Computed values

[GGA-PBEsol] MoPt3 (space group No. 12): bulk modulus B = 300 GPa
[r²SCAN] Nb12BeAl4SiC6 (space group No. 174): magnetic moment = 0.00 μ_B/atom
[r²SCAN] PdAg (space group R-3m), (10-17) surface: specific surface energy = 1.27 J/m2
[r²SCAN] LiVO(P2O7) (space group P21/c): calculated energy gap = 2.02 eV
[r²SCAN] Th2(CN2)N2(10-11) (space group No. 164): r2SCAN molecular adsorption energy of CH4 = -0.17 eV
[r²SCAN+rVV10] YSb3Se6 (space group No. 11): magnetic moment = 0.00 μ_B/atom
[r²SCAN] Ti3N (space group No. 167): formation energy per atom = -1.07 eV per atom
[r²SCAN] CsPt2Cd3 (space group P6/mmm): magnetic moment = 0.00 μ_B/atom
[r²SCAN] LiSiC(0001) (space group No. 164): work function φ = 2.81 eV
[r²SCAN] δ′-strontium metasilicate: density ρ = 3.98 g cm⁻³, energy above the convex hull of competing phases = 26 meV atom⁻¹, E_coh per atom = 6.24 eV per atom [measured: SrSiO3 (monoclinic, C2/c): density = 3.65 g/cm³]
[HSE] Sn2GeO6 (space group No. 113): calculated minimum direct band gap = 2.89 eV, calculated band gap including spin-orbit coupling = 2.89 eV, density ρ = 6.76 g cm⁻³, energy above the convex hull of competing phases = 36 meV atom⁻¹
[r²SCAN] Fe5Ga2Al (space group I4/mmm): max. atomic moment = 2.74 μB, saturation magnetic polarisation J_s = 1.41 T, absolute value of the spin polarization at E_F = 39 %, energy advantage of parallel spin alignment over the best alternative arrangement = 23 meV per magnetic atom
[r²SCAN] Pd15As2 (space group No. 2), no spin: density ρ = 11.13 g cm⁻³, E_coh per atom = 4.12 eV per atom, electronic DOS g(E_F) = 0.502 per eV per atom
[r²SCAN] Hf2Zr5B4N4 (space group No. 156): formation energy per atom = -1.44 eV per atom
[r²SCAN+rVV10] Cd14TiTe16 (space group No. 111): density ρ = 5.64 g cm⁻³, energy above the convex hull of competing phases = 72 meV atom⁻¹, E_coh per atom = 2.53 eV per atom
[r²SCAN] BaSrYCu4O8 (space group No. 38): max. atomic moment = 0.47 μB, saturation magnetic polarisation J_s = 0.00 T, absolute value of the spin polarization at E_F = 0.00 %, energy advantage of parallel spin alignment over the best alternative arrangement = -37 meV per magnetic atom
[r²SCAN+U] dicopper trioxide (Cu2O3) (space group No. 43), no spin: mean atomic volume = 9.9 Å³ per atom
[r²SCAN+rVV10] MgZnBeTe3 (space group No. 144): density ρ = 4.82 g cm⁻³, energy above the convex hull of competing phases = 27 meV atom⁻¹, E_coh per atom = 3.13 eV per atom
[GGA-PBEsol] Ni2PtGa3 (space group No. 65): shear modulus = 76 GPa, Young's modulus E = 196 GPa
[r²SCAN+U] scheelite-type calcium molybdate (space group No. 88): shear modulus = 41 GPa, Young's modulus E = 105 GPa [measured: shear modulus = 39.9 GPa (powellite, single crystal, 298 K, isotropic average), Young's modulus = 103 GPa]
[DD-RSH-CAM with spin-orbit coupling] ordered Cs2Li2CuGaSe2.5S1.5 (space group No. 5): calculated energy gap = 4.06 eV
[r²SCAN+rVV10] CdZn2Be2S5 (space group No. 4): mean atomic volume = 18.1 Å³ per atom
[r²SCAN] GdZr6VO16 (space group P1) (remark: the magnetic order is undecided): max. atomic moment = 6.86 μB, saturation magnetic polarisation J_s = 0.29 T, energy advantage of parallel spin alignment over the best alternative arrangement = 0.0 meV per magnetic atom
[r²SCAN] Pt2Tl3Sn (space group No. 224): magnetic moment = 0.00 μ_B/atom
[r²SCAN] RbNi9CuZn8Te2 (space group No. 119): area-weighted mean surface energy from the Wulff construction = 0.62 J/m2, area fraction of the dominant facet family in the Wulff shape = 64 %, Wulff shape flatness = 3.58, elongation ratio of the Wulff shape = 1, formation energy of a 5 nm nanoparticle = -0.171 eV per atom
[r²SCAN+rVV10] RuP4O11 (space group No. 2): shear modulus = 34 GPa, Young's modulus E = 78 GPa
[r²SCAN] ZrGeO3 (space group No. 15): magnetic moment = 0.00 μ_B/atom
[HSE] Ba4ZrSe6 (space group No. 167): calculated minimum direct band gap = 2.39 eV
[r²SCAN+rVV10] Sr3AlN3(11-1) (space group No. 14): specific surface energy = 0.96 J/m2
[r²SCAN] DyRuSi2 (space group No. 63): mean atomic volume = 17.5 Å³ per atom
[r²SCAN] KSr4P2I3 (space group No. 166): density ρ = 3.81 g cm⁻³, energy above the convex hull of competing phases = 9 meV atom⁻¹, E_coh per atom = 3.53 eV per atom
[r²SCAN] TiTaFe4Al2H (space group Pmmm): density ρ = 8.31 g cm⁻³, E_coh per atom = 4.78 eV per atom, electronic DOS g(E_F) = 0.019 per eV per atom